## Ti3O4F (C2/m)
r²SCAN results
density: 4.18 g/cm³
energy above competing phases: 119 meV/atom
cohesive energy: 6.41 eV/atom

## LuScRu2 (Fm-3m)
r²SCAN results
magnetic moment: 0.00 μB per atom

## ZrV3O9 (P-1)
r²SCAN+U results
bulk modulus: 39 GPa

## chalcopyrite MgSiN2 (I-42d)
r²SCAN results
depth of the self-trapped hole's level: 0.97 eV
hole self-trapping energy: 0.27 eV